HSE06 + one-dimensional multiphonon theory predicts that the point defect S_O in ZnGaInO4 (No. 10) (with its cations ordered, on the O site with 1 Ga + 3 In neighbours at a mean 2.15 Å, net spin 1 μB at charge +5 and 0 μB at charge +4, in a metastable form at charge +4) (remark: it has rearranged away from the named sites; one charge is never the lowest (negative U); an unsure charge correction; from an extrapolated curve; other routes probably dominate; such values missed their lab check badly, and real capture can be far faster) has an electron capture cross section by direct multiphonon emission at 300 K for the defect in charge state +5 of 8e-16 cm², an electron capture cross section by direct multiphonon emission at 150 K for the defect in charge state +5 of 3.2e-16 cm², an electron capture cross section by direct multiphonon emission at 450 K for the defect in charge state +5 of 1.6e-15 cm², an electron capture coefficient Cn at 300 K by direct multiphonon capture, initial charge state +5 of 1.9e-08 cm³/s and an Eσ for electron capture near 300 K, initial charge state q = +5 of 0.05 eV.
DFT-PBEsol predicts that the band of the antisymmetric B-H stretch of BH3 bonded to Si (2 modes per cell) at the reacting site after the step B2H6(g) → BH3* + BH3(g) (at an adatom and the nearest rest atom (bare Si and bare Si)) on clean Si(111)-2×2 with adatoms (1.5 nm² cell) (remark: not checked against measurements; the product may have lower forms) has a per-cell infrared absorption intensity for light polarized normal to the surface of 0.0 km/mol.
r2SCAN-D4/SMD//B3LYP-D4 predicts that Si–Si bond cleavage in the silicon cluster model Si(OH)3-SiH3 by HF2⁻ in the presence of NH4⁺ in aqueous solution (3 further explicit waters, etchant at 1 mol/L, its parts already together, associative path) (remark: this method missed its lab check; the change with temperature is unreliable) has a log10 of the per-bond transition state theory rate in s⁻¹ at 80 °C with 1 M preformed etchant complex of 0.7.
vdW-DF2 predicts that MoO2Cl2 on clean Rh(111) (coverage 1.01 per nm², intact) (remark: the same calculation in r2SCAN+rVV10 missed its lab check; at best metastable, as a reacted form is lower in r2SCAN+rVV10) has an energy of adsorption, negative when adsorption is favorable of -1.07 eV.
RPBE predicts that NO on clean CoSi2(111) with a Si-Co-Si trilayer termination (coverage 0.91 per nm², intact) has a shortest bond from adsorbate N to surface Co of 1.97 Å.
r2SCAN+rVV10//PBE0-D3(BJ) predicts that the gas-phase reaction Al(C2H5)2Cl → Al(C2H5) + CH3CH2Cl (remark: not checked against measurements) has a ΔH_rxn at 298 K of 344.5 kJ/mol.
PBEsol ΔSCF on r2SCAN+rVV10 geometries predicts that an N atom (bonded to H and 2 Si) of gaseous disilazane (isolated molecule) has a N 1s binding energy (referenced to the vacuum level, calibrated to one measured line) of 404.42 eV and a N 1s core-level shift with respect to N bound to 3 H atoms in gaseous NH3 of -1.10 eV.
CCSD(T)//ωB97X-D3(BJ) gives the gas-phase dissociative ionization e⁻ + HCHO → HCO⁺ + H + 2 e⁻ (remark: not checked against measurements) an Eth (thermochemical, 0 K) of 11.85 eV.
LAK ΔSCF on r2SCAN geometries gives a Ti atom (bonded to 1 O at 2.05 Å and 5 N at 2.08 to 2.15 Å; bonded to the added O; 4.2 Å into the electrode from the electrode's outer plane) at interstitial O (2.4 Å into the electrode from the electrode's outer plane) in a stack of monoclinic ZrO2(010) sandwiched between TiN(001) electrodes with an excess of 5.5 O atoms/nm² (remark: atoms' shifts narrowly missed their lab check; one small model of the interface; includes a wider rearrangement of the stack; atoms move off their sites) a Ti 2p chemical shift relative to the same atom in the absence of the defect of 0.11 eV.
PBEsol ΔSCF on r2SCAN+rVV10 geometries predicts that a Mo atom (in F4Mo; bonded to 4 F, and to 2 O of the surface) of reacted MoF6 (split into F4Mo (on Mo and O) and 2 × F (on Mo)) on (110) surface of molybdenum with a 2×1 superstructure of oxygen in threefold hollows at half-monolayer coverage (coverage 0.89 per nm²) (remark: not checked against measurements; other products may be lower; less sure for a transition metal in a compound) has a Mo 3d5/2 binding energy shift relative to Mo bonded to 6 F in gas-phase MoF6, with the work function of the adsorbate-free surface added of -7.32 eV.
DFT-r2SCAN gives interstitial O at the coincidence interface of C54 TiSi2(001) with Si-terminated 3C-SiC(111) (one solute atom per 0.59 nm², matched at 3:7 surface cells, rotated by 10.7°, SiC strained by 1.6% and 1%, with a the shortest axis and c the longest) (remark: not checked against measurements; an idealized interface, with no sites tried inside the SiC) a ΔEFS of an interstitial solute, bulk TiSi2 site to TiSi2 fracture surface (negative if bound) of -3.38 eV.
PBEsol on HSE06 geometries gives the model's 40 Ga atoms bonded to four N in the Al0.5Ga0.5N in a stack of pseudomorphic Al0.5Ga0.5N on GaN(0001) (remark: atoms' shifts narrowly missed their lab check; one small model of the interface; the alloy is an ordered stand-in; includes this model's interface dipole) an average initial-state gallium 2p core-level binding energy shift with respect to the mean line position within the GaN of 0.11 eV, a minimum initial-state Ga 2p core-level shift relative to the mean line inside the GaN of 0.01 eV and a Ga 2p core-level BE shift (initial state, highest value, relative to the mean inside the GaN) of 0.20 eV.
LAK ΔSCF on r2SCAN geometries gives an O atom (of a hydroxyl; neighbours Ga at 1.94 Å (which has 5 O), In at 2.26 Å (7 O); H at 0.975 Å; 0.97 Å from the defect) at interstitial H (charge -1; as a hydroxyl; nearest metals Ga at 2.4 Å, In at 2.6 Å, Zn at 2.7 Å, In at 2.7 Å and In at 2.9 Å) in In-Ga-Zn oxide (amorphous, 3:1:2 metal atomic ratio) (remark: a learned potential made the glass; metals trap two of the electrons, and in HSE06 such forms are almost never as stable as charge +1; includes a lasting rearrangement of the glass; without the cell's charged background, about 0.2 eV higher per unit of positive charge) an O 1s chemical shift in binding energy, referenced to the average of all O sites in the defect-free film of 1.57 eV.
transition-state theory on optB88-vdW//r2SCAN+rVV10 gives the reaction RuO4 → RuO4* (in which the surface's Si-N bond parts) at a full inhibitor layer of butyltrihydroxysilane (bound by Si(nBu)(OH)3 + NH2* → SiC4H11O3* + NH3; 3.4 per nm²), less one molecule per cell, on amorphous Si3N4, surface groups: 4.3 NH2/nm² + 4.3 NH/nm² (1.16 nm² cell, gas at 10 Pa) (remark: not checked against measurements; a structure isn't fully relaxed; from a constrained structure, not a true saddle; its edge-sharing tetrahedra may be unusually reactive; one patch of a glass that a learned potential made; other bonds change too; the final products' energy is unknown; the reference layer relaxed to a lower form; the slab has a lower form; with estimated vibrations) a log10(net TOF / s⁻¹) at 150 °C, without competing reactions of -43.5, a log10(net TOF / s⁻¹) at 250 °C, without competing reactions of -35.0 and a log10(net TOF / s⁻¹) at 350 °C, without competing reactions of -29.3.
r2SCAN+rVV10 predicts that lanthanum-doped wurtzite GaN (16.7% of cation sites) ((0001) film at +1% biaxial strain, one quasi-random Ga40La8N48 cell, uniform polarization reversal through the layered hexagonal structure) (remark: this method missed its lab check; real films switch at far lower fields) has a homogeneous-switching coercive field from the path's steepest slope, forward of 36.0 MV/cm and a backward intrinsic coercive field (maximum-slope estimate from the switching path) of 36.8 MV/cm.
a collision-limit estimate on ωB97M(2)//PBE0-D3(BJ) gives the gas-phase reaction Zr(MeCp)Br3 → Zr(MeCp)Br2 + Br (remark: not checked against measurements) a log10 of an upper bound on the high-pressure rate constant in s⁻¹ at 200 °C of -26.2, a log10 of an upper bound on the high-pressure rate constant in s⁻¹ at 300 °C of -18.6 and a log10 of an upper bound on the high-pressure rate constant in s⁻¹ at 400 °C of -13.2.